[DFT-PBEsol] gadolinium(III) fluoride (Pnma, #62), (010) surface, 10.4 Å slab: ionisation energy = 8.80 eV
[DFT-r2SCAN] Nb₂PtSe₆ (C2/m, #12), neutral missing Se atom (site 3 of 3), 27-atom simulation cell: mean density of states in a window of roughly ±0.4 eV centred on E_F = 0.302 states/eV per atom